gaseous WF4(SH), name: tetrafluoro(sulfanyl)tungsten by ωB97M-V//ωB97X-D3(BJ) (remark: not checked against measurements; a ground state's spin is unsure) → adiabatic electron affinity 2.07 eV
gaseous ZrF2(NMe2)2, name: bis(dimethylamido)difluorozirconium by B2GP-PLYP-D3(BJ)//ωB97X-D3(BJ) (remark: not checked against measurements; the ion is at best metastable; a dipole-bound anion wouldn't show in this basis) → adiabatic electron affinity -0.09 eV
gaseous Zn(OH)(Me-amd), name: (N,N'-dimethylacetamidinato)(hydroxo)zinc by ωB97M-V//ωB97X-D3(BJ) (remark: not checked against measurements; the ion is at best metastable; a dipole-bound anion wouldn't show in this basis) → adiabatic electron affinity -0.28 eV
gaseous TeF2, name: tellurium difluoride by PBE0-D3(BJ)//ωB97X-D3(BJ) (remark: this method's mean absolute error is over its lab check's limit) → adiabatic electron affinity 2.31 eV
gaseous AlH2F, name: fluorodihydridoaluminium by B2GP-PLYP-D3(BJ)//ωB97X-D3(BJ) (remark: not checked against measurements) → adiabatic electron affinity 0.27 eV, anion vertical detachment energy 1.09 eV
gaseous SeMe(NHMe), name: methyl(methylamido)selenium by CCSD(T)//ωB97X-D3(BJ) (remark: not checked against measurements; the ion is at best metastable) → adiabatic electron affinity (the anion is in loosely held pieces) -0.06 eV, anion vertical detachment energy (the anion is in loosely held pieces) 2.20 eV
gaseous YH(OEt), name: ethoxohydridoyttrium by ωB97M-V//ωB97X-D3(BJ) (remark: not checked against measurements) → adiabatic electron affinity 0.78 eV
gaseous Mg(OtBu), name: (tert-butoxo)magnesium by ωB97M-V//ωB97X-D3(BJ) (remark: not checked against measurements) → adiabatic electron affinity 1.32 eV
gaseous OtBu, name: tert-butoxyl radical by r2SCAN-D4//ωB97X-D3(BJ) (remark: this method's mean absolute error is over its lab check's limit) → adiabatic electron affinity 1.71 eV
gaseous InMe(NH3), name: ammine(methyl)indium by r2SCAN-D4//ωB97X-D3(BJ) (remark: not checked against measurements; the ion is at best metastable; a dipole-bound anion wouldn't show in this basis) → adiabatic electron affinity (the anion is in loosely held pieces) 0.10 eV
gaseous Nb(O)Me, name: methyloxoniobium by r2SCAN-D4//ωB97X-D3(BJ) (remark: not checked against measurements; a ground state's spin is unsure) → adiabatic electron affinity 0.96 eV, anion vertical detachment energy 1.12 eV
gaseous CHF2CF2CH2F, name: 1,1,2,2,3-pentafluoropropane by PBE0-D3(BJ)//ωB97X-D3(BJ) (remark: not checked against measurements; the ion is at best metastable) → adiabatic electron affinity (the anion is in loosely held pieces) 0.02 eV